Calculated properties

| Formula | Space group | System | Functional | Remark | Result |
|---|---|---|---|---|---|
| FrTlCl3 | Fm-3m | (110)-oriented surface, 11.7 Å slab | HSE06 | - | electron affinity (EA) 4.68 eV |
| Ru2Co2NiAl5 | R-3m | (11-20)-oriented surface, 8.2 Å slab | LDA | - | work function 5.04 eV |
| Rb2TiBr4I2 | C2/m | (010)-oriented surface, 11.2 Å slab | PBEsol | - | ionization potential 6.02 eV |
| Sr4O3F2 | C2/m | (010)-oriented surface, 3.6 Å slab | HSEsol | - | theoretical minimum direct band gap 3.172 eV |
| Rh3In | I4/mmm | (100) surface, 7.9 Å film | rev-vdW-DF2 | - | theoretical band gap 0.00 eV |
| BaFeSi3 | I4mm | (100)-oriented surface, 12.7 Å slab | HSE06 | doubtful | work function 3.03 eV |
| Mg2In4AlZnSn4 | I222 | - | HSE06 | - | density of states within about 0.4 eV of the Fermi energy 0.308 states/eV per atom |
| Ni7Sn | P-6m2 | Pt on the Ni site (Pt_{Ni}) (site 1 of 3), 1 of 21 replaced | HSE06 | - | density of states within about 0.4 eV of the Fermi energy 0.341 states/eV per atom; DOS spin polarization near EF -22.82 %; net magnetic moment of the simulation cell (spin only) 14.72 μB; largest single-site spin moment (m_max) 0.909 μB |
| KReBr6 | R-3 | Ru on the Re site (Ru_{Re}), 1 of 4 replaced | BLYP | doubtful | density of states within about 0.4 eV of the Fermi energy 0.571 states/eV per atom; net magnetic moment of the simulation cell (spin only) 7.904 μB; largest single-site spin moment (m_max) 1.511 μB |
| Pt4SSe4Te3 | Pm | neutral Pt-on-Se antisite (Pt_{Se}) (site 1 of 4), supercell of 24 atoms | r2SCAN+rVV10 | - | density of states within about 0.4 eV of the Fermi energy 0.262 states/eV per atom |
| WMo7N4 | Pmm2 | neutral W-on-Mo antisite (site 7 of 7), 24-atom cell, from the pure elements | SevenNet-l3i5 (machine-learned potential) | - | formation enthalpy 0.33 eV |
| LiScPdGe | F-43m | (110) surface, 4.4 Å film | TPSS | - | theoretical band gap 0.00 eV |
| InPb2I5 | Fmmm | neutral I-on-Pb antisite (site 2 of 2), 32-atom cell, from the pure elements | HSE06 | doubtful: it includes the strain energy of another functional's geometry | formation enthalpy 3.69 eV |
| P2S7 | P-1 | neutral P vacancy (V_{P}) (site 1 of 2), supercell of 36 atoms | rVV10 | - | net magnetic moment of the simulation cell (spin only) 1 μB; largest single-site spin moment (m_max) 0.292 μB |
| Ru3Pt5Al8 | Pm-3m | - | PBEsol | - | B0 214 GPa |
| HfAu4Ga | Cmmm | - | PBEsol | - | volume per atom 17.3 A^3/atom |